DFT results

With HSE06 on r2SCAN geometries, we obtain for a Ga atom (neighbours O at 1.82, 1.86, 1.86 and 1.86 Å; nearest metal In at 3.04 Å; 4.83 Å from the defect) at an O vacancy (charge +1; the missing O was bonded to 1 In, 2 Ga and 1 Zn; nearest metals Ga at 1.8 Å, Ga at 2.3 Å, In at 2.3 Å, Zn at 2.8 Å and Ga at 3.4 Å) in a-InGaZnO (In:Ga:Zn = 2:3:1) (remark: a learned potential made the glass; this form is never the stable one in HSE06) a l = 0 component of the spin population in the atom's PAW augmentation sphere of 0.002 electrons, a p-orbital spin population in the atom's PAW sphere of 0.003 electrons and a spin-up minus spin-down d occupation in the atom's PAW sphere of 0.001 electrons. Calculations on an O atom (neighbours Ga at 1.80 Å (which has 4 O), In at 2.16 Å (5 O), In at 2.25 Å (4 O); 3.26 Å from the defect) at an O vacancy (charge +1; the missing O was bonded to 1 In and 2 Zn; nearest metals In at 1.9 Å, Zn at 2.4 Å, Zn at 2.7 Å, Ga at 3.2 Å and Ga at 3.4 Å) in amorphous InGaZnO4 of low density (4.75 g/cm³) with HSE06 on r2SCAN geometries (remark: a learned potential made the glass; this form is never the stable one in HSE06) yield a l = 0 component of the spin population in the atom's PAW augmentation sphere of 0.008 electrons and a p-orbital spin population in the atom's PAW sphere of 0.056 electrons. Calculations on a Ga atom (neighbours O at 1.87, 1.88, 1.97 and 2.16 Å; nearest metal Ga at 2.64 Å; 1.68 Å from the defect) with the most spin in its sphere at an O vacancy (charge +1; the missing O was bonded to 1 In and 2 Ga; nearest metals Ga at 1.7 Å, Ga at 2.0 Å, In at 2.3 Å, In at 3.5 Å and In at 3.5 Å) in amorphous In-Ga-O with In:Ga = 1:1 with LAK on r2SCAN geometries (remark: a learned potential made the glass; this form is never the stable one in HSE06) yield a l = 0 component of the spin population in the atom's PAW augmentation sphere of 0.076 electrons, a p-orbital spin population in the atom's PAW sphere of 0.075 electrons and a spin-up minus spin-down d occupation in the atom's PAW sphere of 0.009 electrons. Calculations on an O atom (neighbours Ga at 1.80 Å (which has 3 O), Ga at 1.89 Å (4 O), Zn at 2.13 Å (4 O); 2.6 Å from the defect) at an O vacancy (charge +1; the missing O was bonded to 1 Ga and 3 Zn; nearest metals Ga at 1.8 Å, Zn at 1.9 Å, Zn at 2.1 Å, Zn at 2.6 Å and Ga at 3.1 Å) in a-InGaZnO (In:Ga:Zn = 1:3:6) with HSE06 on r2SCAN geometries (remark: a learned potential made the glass; this form is never the stable one in HSE06) yield a l = 0 component of the spin population in the atom's PAW augmentation sphere of 0.012 electrons and a p-orbital spin population in the atom's PAW sphere of 0.074 electrons. Calculations on a Zn atom (neighbours O at 1.93, 1.97 and 2.01 Å; nearest metal Zn at 2.93 Å; 1.97 Å from the defect) at an O vacancy (charge +1; the missing O was bonded to 2 Ga and 1 Zn; nearest metals Ga at 1.6 Å, Zn at 2.0 Å, Ga at 2.9 Å, Zn at 3.0 Å and Ga at 3.4 Å) in amorphous Ga-Zn-O with Ga:Zn = 1:5 with HSE06 on r2SCAN geometries (remark: a learned potential made the glass; this form is never the stable one in HSE06) yield a l = 0 component of the spin population in the atom's PAW augmentation sphere of 0.013 electrons, a p-orbital spin population in the atom's PAW sphere of 0.023 electrons and a spin-up minus spin-down d occupation in the atom's PAW sphere of 0.012 electrons. Calculations on an In atom (neighbours O at 2.14, 2.16, 2.18, 2.20 and 2.25 Å; nearest metal Ga at 2.96 Å; 2.13 Å from the defect) with the most spin in its sphere at an O vacancy (charge +1; the missing O was bonded to 1 In and 2 Ga; nearest metals Ga at 2.1 Å, In at 2.1 Å, Ga at 2.6 Å, Ga at 2.9 Å and Ga at 3.4 Å) in amorphous In-Ga oxide (In:Ga = 1:5) with LAK on r2SCAN geometries (remark: a learned potential made the glass; it may ionize in a larger cell; this form is never the stable one in HSE06) yield a l = 0 component of the spin population in the atom's PAW augmentation sphere of 0.094 electrons, a p-orbital spin population in the atom's PAW sphere of 0.040 electrons and a spin-up minus spin-down d occupation in the atom's PAW sphere of 0.003 electrons. Calculations on an In atom (neighbours O at 2.08, 2.08, 2.10 and 2.11 Å; nearest metal Zn at 3.23 Å; 4.71 Å from the defect) at an O vacancy (charge +1; the missing O was bonded to 1 In, 1 Ga and 1 Zn; nearest metals Ga at 1.7 Å, Zn at 1.9 Å, In at 2.1 Å, Zn at 3.3 Å and In at 3.4 Å) in a-InGaZnO (In:Ga:Zn = 2:1:2) with HSE06 on r2SCAN geometries (remark: a learned potential made the glass; this form is never the stable one in HSE06) yield a l = 0 component of the spin population in the atom's PAW augmentation sphere of 0.004 electrons, a p-orbital spin population in the atom's PAW sphere of 0.002 electrons and a spin-up minus spin-down d occupation in the atom's PAW sphere of 0.001 electrons. Calculations on an O atom (neighbours Ga at 1.80 Å (which has 3 O), Ga at 2.04 Å (5 O), Ga at 2.09 Å (5 O); 2.95 Å from the defect) at an O vacancy (charge +1; the missing O was bonded to 3 Ga and 1 Zn; nearest metals Ga at 1.6 Å, Ga at 1.9 Å, Zn at 2.6 Å, Ga at 2.8 Å and Ga at 3.6 Å) in amorphous Ga-Zn-O with Ga:Zn = 5:1 with HSE06 on r2SCAN geometries (remark: a learned potential made the glass; this form is never the stable one in HSE06) yield a l = 0 component of the spin population in the atom's PAW augmentation sphere of 0.005 electrons and a p-orbital spin population in the atom's PAW sphere of 0.108 electrons. Calculations on an O atom (neighbours Ga at 1.84 Å (which has 4 O), Ga at 1.88 Å (3 O), Zn at 2.03 Å (4 O), Zn at 2.37 Å (5 O); 2.85 Å from the defect) at an O vacancy (charge +1; the missing O was bonded to 1 In, 1 Ga and 2 Zn; nearest metals Ga at 1.6 Å, Zn at 1.8 Å, In at 2.6 Å, Zn at 2.8 Å and Ga at 3.4 Å) in amorphous In-Ga-Zn oxide (In:Ga:Zn = 1:3:2) with HSE06 on r2SCAN geometries (remark: a learned potential made the glass; this form is never the stable one in HSE06) yield a l = 0 component of the spin population in the atom's PAW augmentation sphere of 0.006 electrons and a p-orbital spin population in the atom's PAW sphere of 0.051 electrons. With HSE06 on r2SCAN geometries, we obtain for a Ga atom (neighbours O at 1.90, 1.92, 1.93, 2.05 and 2.12 Å; nearest metal Ga at 2.90 Å; 3.71 Å from the defect) at an O vacancy (charge +1; the missing O was bonded to 3 Ga; nearest metals Ga at 1.7 Å, Ga at 2.0 Å, Ga at 2.3 Å, Ga at 3.3 Å and Ga at 3.3 Å) in amorphous-phase Ga2O3 (remark: a learned potential made the glass; this form is never the stable one in HSE06) a l = 0 component of the spin population in the atom's PAW augmentation sphere of 0.004 electrons, a p-orbital spin population in the atom's PAW sphere of 0.002 electrons and a spin-up minus spin-down d occupation in the atom's PAW sphere of 0.000 electrons.